DFT-PBE run on InGaN2 (No. 156) finished: lowest zone-center optical phonon frequency (negative if imaginary) = 105.4 cm^-1
rSCAN run on InGaSb2 (No. 156), -1% biaxial strain in the (0001) plane finished: strain-induced change in total energy = 2.063 meV atom⁻¹, average of the two in-plane principal stresses (tension taken as positive) = -1.051 GPa
DFT-PBEsol run on K2NiO2 (No. 139), -3% biaxial strain in the (001) plane finished: net magnetization = 0.40 μB per atom
DFT-HSE06 run on WV3Se4Te4 (No. 156) finished: maximum local spin moment = 1.451 Bohr magnetons
DFT-PBE run on GaAl3PAs3 (No. 8), +1.6% uniaxial strain along [010] finished: direction-averaged hole mass m_h (harmonic mean) = 0.215 m_0, strain-induced change in total energy = 1.926 meV atom⁻¹, uniaxial tensile stress (negative in compression) = 1.701 GPa
LDA (VWN) run on TiVMn (Imma), on the lattice of ZrVMn finished: electronic density of states near the Fermi level (within about 0.2 eV) = 0.707 states/eV per atom
DFT-PBEsol run on CeAuSn (No. 186) finished: net magnetization = 0.33 μB per atom
PET-MAD-S 1.6 (machine-learned potential) run on In2Ga2N3Sb (No. 6) finished: G_H = 42.90 GPa, modulus of elasticity (Hill average) = 111.9 GPa, Poisson's ratio ν_H in the Hill approximation = 0.305, polycrystalline longitudinal sound velocity = 4.763 km/s, aggregate shear-wave velocity V_S = 2.524 km/s, Debye temperature Θ_D from the average sound velocity = 330.4 K